DFT results

V4CdO10 [Amm2], +0.75% uniaxial strain along [001] by r2SCAN meta-GGA -> density of states within about 0.4 eV of the Fermi level 0.207 states/eV per atom, spin polarisation near the Fermi level 87.88 %, largest spin moment on one atom 0.699 μB, energy relative to the unstrained cell 0.122 meV/atom, uniaxial stress, positive in tension 0.402 GPa
Ca2NiGe2 [C2/m] by r2SCAN meta-GGA -> density of states within about 0.2 eV of the Fermi level 0.467 states/eV per atom
Al$_2$TeS [P4/mmm, #123] by WC -> volume 21.4 Å³/atom
SrPtO$_3$ [Cmcm, #63] by MACE-MPA-0+D3(BJ) (machine-learned potential) -> volume 12.5 Å³/atom
P2S3 [Pnma] by PBEsol+D3(BJ) (remark: doubtful: it includes the strain energy of another functional's geometry) -> energy of formation -0.22 eV/atom; vs observed: P2S3 (phase not stated): formation enthalpy -19.2 kcal/mol (relative to white phosphorus)
Gd$_2$MoO$_6$ [I-42m, #121], pressure: 16 GPa by mBEEF -> largest spin moment on one atom 6.820 μB
Cr$_3$Hf$_2$Ta$_3$C$_8$ [P2/m, #10] by GGA-PBEsol -> longitudinal speed of sound in a polycrystal 6.811 km/s, transverse speed of sound in a polycrystal 4.066 km/s, elastic Debye temperature 615.6 K
C$_6$Cl$_4$O$_2$ [P2$_1$/c, #14] by GAM (remark: doubtful) -> hole mass (harmonic mean over directions) 2.846 m_e
Li$_{14}$Mn$_2$O$_9$ [P-3, #147], +1% equibiaxial strain in (0001) by MACE-MPA-0+D3(BJ) (machine-learned potential) -> energy relative to the unstrained cell 0.851 meV/atom, mean in-plane stress, positive in tension 1.413 GPa
TaNbPt$_{14}$ [P-1, #2] by SevenNet-0 (machine-learned potential) -> shear modulus (Hill average) 44.22 GPa, Young's modulus (Hill average) 124.8 GPa, Poisson's ratio (Hill average) 0.412, longitudinal speed of sound in a polycrystal 3.874 km/s, transverse speed of sound in a polycrystal 1.501 km/s, elastic Debye temperature 201.5 K
orthorhombic germanium(II) sulfide, +5.4% [010]/[001] shear strain by DFT-LDA (remark: doubtful: it relaxed to a cell whose proportions differ from the given one's by over 8%) -> onset of strong absorption (10 per μm) 1.508 eV, reflectance at 589 nm 50.09 %, refractive index at 589 nm 5.247, extinction coefficient at 589 nm 1.741, refractive index at 193 nm 1.272, extinction coefficient at 193 nm 2.679; vs observed: unstrained GeS (Pnma): refractive index 3.5 (single crystal, 298 K, zero-frequency limit, electronic part only)
P$_2$TeS$_8$ [C2/m, #12] by r2SCAN+D3(BJ) -> theoretical band gap 1.05 eV